Calculated properties

GaN (gallium mononitride), K_Ga center by r²SCAN -> closest potassium–nitrogen distance, charge state +1 2.36 Å, K dopant offset from the lattice site at q = +1 0.06 Å, closest potassium–nitrogen distance, charge state 0 2.35 Å, K dopant offset from the lattice site at q = 0 0.09 Å, closest potassium–nitrogen distance, charge state -1 2.30 Å, K dopant offset from the lattice site at q = -1 0.13 Å
α-trisilicon tetranitride [P31c, #159], K_Si center, substitutional on Wyckoff letter c (multiplicity 6), nitrogen coordination number 4, mean neighbour distance 1.74 Å by r²SCAN -> closest potassium–nitrogen distance, charge state -3 2.49 Å, K dopant offset from the lattice site at q = -3 2.37 Å